DFT results

tetragonal ThPd$_{4}$Al$_{8}$ (space group I4/mmm), with the lattice vectors of ThCu$_{4}$Al$_{8}$ | PBEsol | mean nearest-neighbour distance 2.624 Å | avg. NN distance at the Pd site (10 neighbors) 2.617 Å
In2BAs3 (space group P3m1) | r²SCAN | volume per atom 23.6 Å3/atom
orthorhombic In$_{2}$AlN$_{3}$ (space group Imm2), -1.2% strain applied along the [001] axis | HSE06@PBE | calculated band gap 1.61 eV
orthorhombic W$_{3}$MoSe$_{8}$ (space group Pmm2), +1.5% strain applied along the [010] axis | GFN1-xTB (tight binding) | orientationally averaged effective hole mass (harmonic average) 0.979 m₀ | strain energy E$_{s}$ 0.938 meV atom⁻¹ | axial stress under uniaxial loading (tensile positive) 0.987 GPa